| formula | space group | functional | N(E_F) with SOC [per eV per atom] |
|---|---|---|---|
| Pt3BaGe3 | Pm-3n, No. 223 | r²SCAN | 0.49 |